Simulation summary

thermal ALD of CoAl on Al/Co-terminated CoAl(110) from Co(iPr-dad)2, then Al(CH3)2Cl, then H2, doses: 10 Pa for 2 s then 100 Pa for 10 s then 100 Pa for 10 s, with 5 s purges, iPr-dad: 1,4-diisopropyl-1,4-diazabutadiene by a mean-field microkinetic model on rev-vdW-DF2 (worse than guessing on published processes) (remark: this model missed its lab check; the model has no sink for the precursor's carbon, so any that stays limits growth; self-limited growth, with solid AlN favoured) → net GPC (Al, 300 °C) 0.43 atoms/nm², net GPC (Co, 300 °C) 0.43 atoms/nm²
thermal ALD of Al3Ta on Al-terminated Al3Ta(110) from Ta((CH3)3CN)(N(CH3)2)3, then Al(CH3)2Cl, then H2, doses: 10 Pa for 2 s then 100 Pa for 10 s then 100 Pa for 10 s, with 5 s purges by a mean-field microkinetic model on r2SCAN+rVV10//rev-vdW-DF2 (worse than guessing on published processes) (remark: this model missed its lab check; growth from the precursor alone may be false; the model has no sink for the precursor's carbon, so any that stays limits growth; no growth of Al3Ta, with solid AlN favoured; that may be false, as this functional puts deposition too far uphill; the co-reactant alone keeps depositing its own metal; not yet steady) → net GPC (Al, 300 °C) 0.73 atoms/nm², net GPC (Ta, 300 °C) 0.019 atoms/nm²
thermal atomic layer deposition of TiAl on the Al-terminated (110) surface of γ-TiAl by sequential exposure to Ti(C$_6$H$_6$)$_2$ and Al(CH$_3$)$_3$, doses: 10 Pa for 2 s then 100 Pa for 10 s, with 5 s purges by a mean-field microkinetic model on RPBE//rev-vdW-DF2 (worse than guessing on published processes) (remark: this model missed its lab check; the model has no sink for the precursor's carbon, so any that stays limits growth; saturation is unsure, as dense layers rebuild the surface; the cycles deposit an excess of the co-reactant's metal, with solid C favoured; the co-reactant alone keeps depositing its own metal) → net GPC (Al, 400 °C) 5.6 atoms/nm², net GPC (Ti, 400 °C) 0.00 atoms/nm²
thermal ALD of RhAl on Al/Rh-terminated RhAl(110) from Rh(acac)(CO)2, then Al(CH3)3, then H2, doses: 10 Pa for 2 s then 100 Pa for 10 s then 100 Pa for 10 s, with 5 s purges, acac: acetylacetonate by a mean-field microkinetic model on r2SCAN+rVV10//rev-vdW-DF2 (worse than guessing on published processes) (remark: this model missed its lab check; the model has no sink for the precursor's carbon, so any that stays limits growth; saturation is unsure, as dense layers rebuild the surface; self-limited growth, with solid Al2O3 favoured) → net GPC (Al, 300 °C) 2.8 atoms/nm², net GPC (Rh, 300 °C) 2.8 atoms/nm²
thermal ALD of Al3Ti on Al-terminated Al3Ti(110) from TiCpCl3, then AlI3, then H2, doses: 10 Pa for 2 s then 100 Pa for 10 s then 100 Pa for 10 s, with 5 s purges by a mean-field microkinetic model on rev-vdW-DF2 (worse than guessing on published processes) (remark: this model missed its lab check; the model has no sink for the precursor's carbon, so any that stays limits growth; etching, with solid TiC favoured; that may be false, as this functional puts deposition too far uphill; the amount may depend on the film's assumed reach) → net GPC (Al, 400 °C) -11 atoms/nm², net GPC (Ti, 400 °C) -3.8 atoms/nm²
thermal ALD of CuAl2 on Al-terminated θ-CuAl2(001) from Cu(hfac)2, then Al(CH3)3, doses: 10 Pa for 2 s then 100 Pa for 10 s, with 5 s purges, hfac: hexafluoroacetylacetonate by a mean-field microkinetic model on r2SCAN+rVV10//rev-vdW-DF2 (worse than guessing on published processes) (remark: this model missed its lab check; the precursor already loosens a ligand as it lands; the model has no sink for the precursor's carbon, so any that stays limits growth; saturation is unsure, as dense layers rebuild the surface; no growth of CuAl2, with solid Al2O3 favoured; that may be false, as this functional puts deposition too far uphill) → net GPC (Al, 100 °C) 0.00 atoms/nm², net GPC (Cu, 100 °C) 0.00 atoms/nm², net GPC (Al, 200 °C) 0.00 atoms/nm², net GPC (Cu, 200 °C) 0.00 atoms/nm²
thermal ALD of IrAl on Al/Ir-terminated IrAl(110) from Ir(C2H4)2Cp, then AlCl3, then H2, doses: 10 Pa for 2 s then 100 Pa for 10 s then 100 Pa for 10 s, with 5 s purges by a mean-field microkinetic model on r2SCAN+rVV10//rev-vdW-DF2 (worse than guessing on published processes) (remark: this model missed its lab check; the model has no sink for the precursor's carbon, so any that stays limits growth; no growth of IrAl; that may be false, as this functional puts deposition too far uphill; not yet steady) → net GPC (Al, 100 °C) 0.00 atoms/nm², net GPC (Ir, 100 °C) 0.025 atoms/nm²
thermal ALD of Al3Sc on Al/Sc-terminated Al3Sc(111) from Sc(MeCp)3, then Al(CH3)3, then H2, doses: 10 Pa for 2 s then 100 Pa for 10 s then 100 Pa for 10 s, with 5 s purges by a mean-field microkinetic model on RPBE//rev-vdW-DF2 (worse than guessing on published processes) (remark: this model missed its lab check; growth from the precursor alone may be false; the precursor already loosens a ligand as it lands; the model has no sink for the precursor's carbon, so any that stays limits growth; no growth of Al3Sc; that may be false, as this functional puts deposition too far uphill) → net GPC (Al, 100 °C) 0.00 atoms/nm², net GPC (Sc, 100 °C) 0.00 atoms/nm²
thermal ALD of RuAl on Al-terminated RuAl(100) using RuO$_4$ followed by Al(N(CH$_3$)$_2$)3 and then H$_2$, doses: 10 Pa for 2 s then 100 Pa for 10 s then 100 Pa for 10 s, with 5 s purges by a mean-field microkinetic model on optB88-vdW//rev-vdW-DF2 (worse than guessing on published processes) (remark: this model missed its lab check; saturation is unsure, as dense layers rebuild the surface; no growth of RuAl, with solid Al2O3 favoured; that may be false, as this functional puts deposition too far uphill; the co-reactant alone keeps depositing its own metal; not yet steady) → net GPC (Al, 300 °C) 0.00 atoms/nm², net GPC (Ru, 300 °C) 0.00 atoms/nm²
thermal ALD, film: NiAl, starting surface: NiAl(110), mixed Al/Ni termination, pulse sequence: NiCl$_2$, Al(CH$_3$)$_3$, doses: 10 Pa for 2 s then 100 Pa for 10 s, with 5 s purges by a mean-field microkinetic model on optB88-vdW//rev-vdW-DF2 (worse than guessing on published processes) (remark: this model missed its lab check; growth from the precursor alone may be false; saturation is unsure, as dense layers rebuild the surface; self-limited growth, off the film's composition, with solid C favoured) → net GPC (Al, 200 °C) 0.00 atoms/nm², net GPC (Ni, 200 °C) 1.2 atoms/nm², net GPC (Al, 300 °C) 0.038 atoms/nm², net GPC (Ni, 300 °C) 6.4 atoms/nm², net GPC (Al, 400 °C) 0.21 atoms/nm², net GPC (Ni, 400 °C) 6.4 atoms/nm²